Calculated properties

1. monoclinic GeSi5N8 (Pm), neutral N vacancy (site 8 of 8), 28-atom cell, from the pure elements: r2SCAN meta-GGA (remark: doubtful) E_form 6.21 eV
2. orthorhombic TaWMo2Se8 (Pmm2), neutral Mo vacancy (site 1 of 2), 24-atom cell, from the pure elements: optB88-vdW (remark: doubtful: it includes the strain energy of another functional's geometry) E_form 3.35 eV